Computed values

SiO2 on Si(111), Si atom (bonded to 4 O at 1.59 to 1.64 Å; 5.4 Å into the amorphous SiO2 from the interface) in a stack | HSE (remark: one small model of the interface) | ground-state Si partial charge from intrinsic atomic orbitals 1.85 e